Simulation summary

According to HSE06 hybrid DFT, Ruddlesden-Popper Ba2ZrO4 (I4/mmm) (at 12 GPa) has a theoretical band gap of 4.6 eV.
At the MACE-MPA-0 (machine-learned potential) level, VAg2 (Cmcm) (remark: not the ground state) shows a ΔH_f of 0.4 eV atom⁻¹.